DFT results

When the gas-phase ligand exchange SiH2I2 + Al(CH3)3 → SiHI2CH3 + AlH(CH3)2 is calculated with ωB97X-D3(BJ), the singlet TS entropy relative to isolated reactants (T = 298 K, p = 1 bar) is -188.9 J/(mol K) and the zero-point energy of the singlet transition state relative to the separated reactants is 11.6 kJ mol⁻¹.

We ran r2SCAN+rVV10 on a substrate-free HfO2 film 6 cation layers thick, cut parallel to the (100) plane of the antipolar Pbca crystal (reference cell for hkl: 10.0 × 5.2 × 5.0 Å, adsorbate loading per face: 2 HCl per 26 Å²) (remark: not checked against measurements) and found that its surface stress component parallel to the 5.04 Å lattice vector (positive = tensile) is -2.15 N/m, its surface stress σ_s perpendicular to the 5.04 Å cell vector (negative if compressive) is -2.80 N/m and its absolute value of the shear surface stress τ_xy with x parallel to the 5.04 Å lattice vector is 0.01 N/m.

When the band of the antisymmetric C-H stretch of CH3 bonded to C (4 modes per cell) at the reacting site after the step N-H* + Hf(MeCp)2Me(OMe) → N-Hf(MeCp)2(OMe)* + CH4 on (0001) face of beta-Si3N4 carrying 6.0 NH2 sites and 6.0 NH sites per nm² (cell area 1.5 nm²) is calculated with rev-vdW-DF2 (remark: not checked against measurements; the product may have lower forms), the out-of-plane IR intensity per cell is 10 km/mol.

We ran r2SCAN+rVV10//rev-vdW-DF2 on the reaction CCHCHCHC(C)CHC* + O* → CCHC(C)CHCCHC* + OH* on Ru(10-11) (remark: the same calculation in rev-vdW-DF2 missed its lab check) and found that its E_a relative to separately adsorbed reactants is 1.54 eV.

When the third transition structure along the Si–N scission pathway for the aqueous reaction of H2PO4⁻ with silicon nitride modeled as a SiF3-NHSiH3 cluster (3 further explicit waters, etchant at 1 mol/L, associative path; at this point: Si-O forms and H transfer) is calculated with B3LYP-D4/C-PCM, the length of the Si–N bond to the leaving group is 1.935 Å, the absolute value of the imaginary frequency is 86 cm^-1, the interatomic distance r(Si-O) for the developing bond is 3.011 Å and the angle between the incoming and leaving groups at the reaction center is 92 °.

When orthorhombic Sn1 Sr1 [Cmcm, no. 63] (lattice parameters ordered b > a > c) is calculated with PBEsol + Boltzmann transport with electron-phonon scattering (remark: the same calculation in r2SCAN missed its lab check on Hall coefficients for a constant mean free path; so anisotropic that a polycrystal's value can lie far from the mean), the ordinary Hall effect (OHE) coefficient in a weak a-axis magnetic field at 295 K (negative for electrons) is -11.4 ×10⁻¹⁰ m³/C, the weak-field ordinary Hall coefficient at 295 K with the magnetic field along the b axis is 9.57 ×10⁻¹⁰ m³/C, the 295 K low-field ordinary Hall coefficient (B along c, electrons negative, holes positive) is 2.16 ×10⁻¹⁰ m³/C and the orientation-averaged normal Hall coefficient at 295 K (low field, negative for n-type conduction) is 0.100 ×10⁻¹⁰ m³/C.

When a Zn atom (neighbours O at 2.01, 2.02, 2.09 and 2.10 Å; H at 1.94 Å; nearest metal Ga at 2.89 Å; 1.94 Å from the defect) at interstitial H (charge 0; as H on metal; nearest metals Zn at 1.9 Å, In at 2.2 Å, Ga at 2.2 Å, Ga at 3.1 Å and Ga at 3.3 Å) in amorphous In-Ga-Zn oxide (In:Ga:Zn = 1:3:2) is calculated with HSE06 on r2SCAN geometries (remark: a learned potential made the glass; the structure isn't a minimum in HSE06; this form is never the stable one in HSE06), the local s spin magnetization inside the PAW sphere is -0.004 electrons, the atomic p spin population (PAW sphere) is 0.003 electrons and the d component of the site-projected spin magnetisation (PAW sphere) is 0.021 electrons.

We ran r2SCAN+rVV10 on the etch step (*Si)2SiF2 + HCl(g) → (*Si)SiClF2 + *SiH (HCl breaking the Si-Si back bond; once the site has reacted with 1 HF) on Si(111) covered by 1 ML H (one per top Si atom) (1.15 nm² surface cell) (remark: not checked against measurements) and found that its E_ads before reaction (negative = bound) is -0.21 eV and its ΔE from the separated reactants to the product is -0.68 eV.

When Ta(CH3NCH2) adsorbed on the Al-terminated Al3Ta(110) surface is calculated with rev-vdW-DF2, the shortest bond between an Ta atom of the adsorbate and an Ta atom of the surface is 2.54 Å, the d(Ta_ads–Al_surf), shortest is 2.65 Å, the d(C_ads–Al_surf), shortest is 2.25 Å, the d(N_ads–Al_surf), shortest is 1.98 Å, the d_Ta–C of the adsorbed species is 2.31 Å and the longest intra-adsorbate C-H bond length is 1.11 Å.

When the gas-phase reaction Cu(acac)(CNMe) → Cu(acac) + CNMe (CNMe: methyl isocyanide, acac: acetylacetonato) is calculated with CCSD(T)//PBE0-D3(BJ), the bond dissociation enthalpy, ΔH_298 is 174.3 kJ mol⁻¹.

When the 96 O atoms in InGaZnO4 (amorphous, quench rate = 3 K/ps) (melt-quench model no. 4, without defects) is calculated with DFT-r2SCAN (remark: such values missed their lab check; a learned potential made the glass), the average absolute nuclear quadrupole coupling constant C_Q of ¹⁷O across all sites is 3.59 MHz, the ¹⁷O QCC C_Q (mean magnitude over the 44 oxygen atoms coordinated to 3 metal centers) is 4.84 MHz and the ¹⁷O QCC C_Q (mean magnitude over the 51 oxygen atoms coordinated to 4 metal centers) is 2.53 MHz.

We ran ωB97M-V/C-PCM//B3LYP-D4 on B–O bond rupture in the monoanion [BF(OH)2-OH]⁻ on reaction with HF in aqueous medium (1 M etchant, +3 explicit H2O, dissociative route) (remark: this method missed its lab check) and found that its ΔG‡ at 25 °C (maximum rise in G from the reactants or any prior minimum) is 31.7 kJ mol⁻¹ and its log10 of the pseudo-first-order Eyring rate constant per bond in s⁻¹ at 25 °C and 1 mol/L etchant is 7.2.

We ran ωB97M-V//ωB97X-D3(BJ) on the ionizing collision of an electron with a free HfOBr molecule producing HfO + Br⁺ + 2e (remark: not checked against measurements) and found that its 0 K thermochemical threshold energy is 15.14 eV.

When a Mg atom (in C5H5Mg; bonded to 5 C, and to 3 Co of the surface) of reacted MgCp2 (split into C5H5Mg (on Co) and C5H5 (on Co)) on bare Co(0001) (coverage 1.19 per nm²) is calculated with r2SCAN+rVV10 (remark: other products may be lower), the Mg–C bond length is 2.34 Å, the shortest Mg–Co bond length to the surface is 2.63 Å, the maximum bond length r_max(Mg–Co_surf) is 2.89 Å and the vertical offset Δz from the highest non-H atom of the pre-adsorption surface is 2.3 Å.

When the reactant complex of the gas-phase protolysis ZnCl2 + N2H4 → Zn(NH2NH)Cl + HCl (singlet) is calculated with PBE0-D3(BJ)//ωB97X-D3(BJ) (remark: not checked against measurements), the relative enthalpy ΔH at 298 K (isolated reactants taken as zero) is -99.9 kJ mol⁻¹.

We ran DFT-PBEsol on wurtzite Al0.75Sc0.25N:Hf with 6.25% cation-site substitution and 2.08% of cation sites vacant for charge compensation (film orientation (0001), +2% biaxial strain, single quasi-random Al32Sc12Hf3N48 supercell, mono-domain) (remark: the same calculation in r2SCAN+rVV10 missed its lab check; functionals disagree widely) and found that its d33,f along the film normal is 33.05 pm/V.

We ran G0W0@PBEsol on r2SCAN+rVV10 geometries on rutile TiO2 ((001)-oriented film strained by 50% of its lattice mismatch with RuO2, P42/mnm phase) (remark: not checked against measurements) and found that its calculated bandgap energy is 3.59 eV.

When one Cu atom on suspended single-layer 1H-WSe2 with a pair of neighbouring V_Se in the upper face is calculated with r2SCAN+rVV10 (remark: not checked against measurements), the penetration barrier from above, relative to the landing site is 2.97 eV and the activation energy for passing through the sheet from below, starting from the landing site is 1.35 eV.

When strontium-doped HfO2 in the polar Pca2_1 phase, Sr on 3.12% of cation sites with compensating V_O on 1.56% of O sites ((111) film with ε_xx = ε_yy = +2% in the film plane, one Hf31SrO63 SQS supercell, homogeneous reversal, former spacer layers carrying the polarization afterwards and former polar layers acting as spacers) is calculated with r2SCAN+rVV10 (remark: not checked against measurements), the ΔE between final and initial polarization states, E_final − E_initial, with dopants kept on their original sites is 12.1 meV per formula unit, the ferroelectric polarization P_s along c, half of the total reversal 2P_s is 45.2 μC cm⁻² and the out-of-plane component of the spontaneous polarization (P_s) is 25.7 μC cm⁻².

We ran RPBE//rev-vdW-DF2 on AlH(CH3)2(ads) → AlH(CH3)(ads) + CH3(ads) on Al3Sc(111) (Al/Sc termination, Al precoverage 16.4 nm⁻²) (surface cell area 1.16 nm²) (remark: the surface itself rearranges; an adsorbed state may be short-lived; counts from the reactant's rearranged layer) and found that its activation energy of the reverse reaction from the separately adsorbed products is 0.59 eV.

We ran ωB97M-V/SMD//B3LYP-D4 on the aqueous cleavage of the Si-Si bond of Si(SiH3)(OH)2-SiH3 (a cluster model of silicon) by two HF (3 further explicit waters, etchant at 1 mol/L, its parts already together, an alternative to the lowest path found, associative path) (remark: this method missed its lab check) and found that its ΔG‡ at 25 °C (maximum rise in G from the reactants or any prior minimum) is 78.9 kJ mol⁻¹.

We ran DFT-r2SCAN on an extra La atom in amorphous AlN (Fermi level at mid-gap) (remark: not checked against measurements; a learned potential made the glass) and found that its ground-state charge state is 1 e.

When near-interface Si dangling bond (back bonds: 2 N, 1 O) in Si4O5N2 on Si(001) (4.1 Å into the amorphous Si4O5N2 from interface 1, total charge 0, reaction: Si-H + H2O → Si-OH + H2) is calculated with RPBE (remark: one path at one site in one model; an end point may not be fully relaxed; more than one step, with one saddle converged; no saddle lies above both ends; not checked against measurements), the E_a (forward) is 0.00 eV and the reverse barrier is 2.10 eV.

We ran CCSD(T)//ωB97X-D3(BJ) on dissociative electron ionisation of isolated InCl3(OH2) (products: InCl3, H2O⁺, 2 e⁻) (remark: not checked against measurements) and found that its 0 K thermochemical threshold energy is 13.34 eV.